DFT results

## RbTlZrCl6 in F-43m, window: 120 400
DFT (r2SCAN) results
ω_max(Γ) without LO-TO splitting: 331 cm^-1

## Li2Ca2(CO3)3 in P1
DFT (r2SCAN) results
ω_max(Γ) without LO-TO splitting: 1483 cm^-1
wavenumber of the most intense infrared absorption band: 1400 cm^-1
strongest IR peak intensity normalized to the sum of all IR intensities: 25 %
integrated intensity of the strongest infrared band: 2758 km/mol per formula unit
ΣI_IR/V (all modes): 61.75 km/mol per Å³